Calculated properties

At the r2SCAN+SOC level, 2H-niobium diselenide (under uniaxial strain of +4.5% in the [1$\bar{1}$00] direction) shows a density of states within about 0.2 eV of the Fermi level of 0.933 states/eV per atom.
At the MS1 level, ordered Mg$_{0.5}$Cd$_{0.5}$S (P3m1, no. 156) ((10$\bar{1}$0) biaxial strain, ε = +2%) shows a mean electron mass of 0.23 electron masses.
According to HSE06, ordered Rb$_{2}$Zr$_{0.5}$Ti$_{0.5}$Bi$_{2}$ (I222, no. 23) has a calculated band gap of 0.64 eV.
According to MACE-MPA-0 (machine-learned potential), Mn8N (Fm-3m) has a volume of 10.8 Å³ per atom.
According to PBEsol, Li3LaAs2 (P-3m1) has a mean electron mass of 0.26 electron masses.
According to BLYP, Sr$_{2}$SnBi$_{2}$ (Immm, no. 71) has a density of states within about 0.2 eV of the Fermi level of 0.422 states/eV per atom.
According to WC, Au$_{2}$CuGe$_{4}$ (R$\bar{3}$m, no. 166) (remark: doubtful: it includes the strain energy of another functional's geometry) has an energy of formation of 0.12 eV per atom.
According to PBEsol, Fe$_{3}$CoAl$_{4}$ (P4/mmm, no. 123) (at 4 GPa) has a lattice constant a of 2.819 Å, a lattice constant c of 11.29 Å, a density of 6.187 g/cm³, a mean distance to the nearest neighbour of 2.442 Å, a shortest distance from Co to its first shell of neighbours of 2.443 Å and a longest distance from Co to its first shell of neighbours of 2.443 Å.
According to SevenNet-l3i5 (machine-learned potential), CaCu$_{3}$Si$_{2}$ (P6/mmm, no. 191) has a volume of 15.4 Å³ per atom.
At the SG4 level, Pt5Sn2 (P4/mmm) (remark: without LO-TO splitting) shows a top optical phonon of 213 cm⁻¹.
At the PBEsol level, Ti$_{3}$NbRu$_{2}$ (P4/mmm, no. 123) (in the unit cell of Ti$_{3}$NbCo$_{2}$) shows a mean distance to the nearest neighbour of 2.610 Å and a mean distance from the Ru site to its 13 nearest neighbours of 2.745 Å.
According to PET-OMAD-S (machine-learned potential), Hf$_{2}$Sn (I4/mcm, no. 140) has a lowest optical phonon at the zone centre (negative if imaginary) of 43.26 cm⁻¹.
At the LC-ωPBE level, sulfur (S) (C2/c, no. 15) (at 6 GPa) shows a calculated band gap of 6.75 eV. Measurements on S (Fddd) at ambient pressure find a band gap of 2.5 eV.
According to MS-B86bl, Fr$_{2}$PdF$_{5}$ (P4/mmm, no. 123) ((001) biaxial strain, ε = -0.5%) has a density of states within about 0.2 eV of the Fermi level of 0.072 states/eV per atom.
At the r2SCAN level, PtZn$_{7}$ (Fm$\bar{3}$m, no. 225) ((110) biaxial strain, ε = +1.5%) shows a density of states within about 0.2 eV of the Fermi level of 0.227 states/eV per atom.
At the rev-vdW-DF2 level, hafnium triselenide (HfSe$_{3}$) (P2$_{1}$/m, no. 11) (under uniaxial strain of +2% in the [100] direction) shows an energy relative to the unstrained cell of 2.586 meV/atom and a uniaxial stress, positive in tension of 1.805 GPa.
At the r2SCAN level, TaVPt$_{2}$Se$_{8}$ (P$\bar{1}$, no. 2) (remark: doubtful: it includes the strain energy of another functional's geometry) shows an energy of formation of -0.60 eV per atom.
According to PBEsol, LiCo3C (Pm-3m) has a volume of 9.9 Å³ per atom.
According to HSE06+D3, SnH$_{2}$F$_{2}$ (C2/c, no. 15) (remark: doubtful: it relaxed to a cell whose proportions differ from the given one's by over 8%) has a calculated band gap of 6.93 eV.
At the HSE06+D3 level, C$_{3}$H$_{12}$GaN (R3m, no. 160) (at 2 GPa) shows a change in volume of -13.05 %.
At the PET-OMat-S (machine-learned potential) level, Mg$_{2}$Pt$_{9}$Ru (P4/mmm, no. 123) shows a volume of 15.4 Å³ per atom.
At the SOGGA11 level, Zr$_{6}$MnSn$_{2}$ (P$\bar{6}$2m, no. 189) shows a density of states within about 0.2 eV of the Fermi level of 1.138 states/eV per atom.
At the r2SCAN level, MgZr$_{4}$N$_{5}$ (Immm, no. 71) ((001) plane strained biaxially by +3%, remaining dimensions unchanged) shows a mean distance to the nearest neighbour of 2.309 Å, a shortest distance from Mg to its first shell of neighbours of 2.320 Å and a longest distance from Mg to its first shell of neighbours of 2.335 Å.
According to r2SCAN, Ti4MoSi3 (Cmmm) (at 6 GPa) has a lattice constant a of 5.579 Å, a lattice constant b of 11.50 Å, a lattice constant c of 3.557 Å, a density of 5.410 g/cm³, a mean distance to the nearest neighbour of 2.640 Å and a shortest distance from Si to its first shell of neighbours of 2.621 Å.